Calculated properties

MgZn3Se3Te (R3m); LDA (remark: doubtful: it includes the strain energy of another functional's geometry); formation energy -0.70 eV per atom
Sc3InGa2N6 (No. 38), neutral Sc vacancy (site 1 of 3), 24-atom cell, from the pure elements; r²SCAN; formation energy 9.68 eV
hexagonal MnCoGe (No. 194), substitutional Si impurity at the Ge site, 1 in 12; r²SCAN; density of states within about 0.4 eV of the Fermi level 0.472 states/eV per atom; spin polarisation near the Fermi level -9.18 %; net spin moment of the cell 51.74 μB; largest spin moment on one atom 3.660 μB
ZnSnPSb (No. 24), substitutional C impurity at the P site, 1 in 8; HSE06; computed widest gap near the Fermi level 0.266 eV; computed gap between filled and empty levels 0.000 eV
SbH4Br (No. 129); rev-vdW-DF2; formation energy 0.08 eV per atom
Ga3AlAsSb3 (No. 1); r²SCAN; computed gap between filled and empty levels 0.146 eV
K2AuAsS4 (No. 11), neutral As vacancy, 32-atom cell; PBEsol; computed widest gap near the Fermi level 0.523 eV; computed gap between filled and empty levels 0.000 eV
LaPtSbO6 (No. 149), (11-20) surface plane, 5.3 Å film; r²SCAN+rVV10; ionization potential 6.38 eV
Mn2FePt2Ni7 (No. 65), neutral Ni vacancy (next to 2 Fe, 2 Mn and 8 Ni), 24-atom cell; PBEsol; density of states within about 0.4 eV of the Fermi level 0.973 states/eV per atom; spin polarisation near the Fermi level -0.35 %; net spin moment of the cell 28.09 μB; largest spin moment on one atom 3.398 μB
Sc5Bi4Te (No. 87); MACE-MPA-0 (machine-learned potential); formation energy -0.78 eV per atom
K3WS4 (No. 217); r²SCAN+SOC; density of states within about 0.4 eV of the Fermi level 0.552 states/eV per atom
In2AlSb3 (No. 59), (100) surface plane, 7.5 Å film; LDA (remark: doubtful: it includes the strain energy of another functional's geometry); surface energy 0.60 J/m²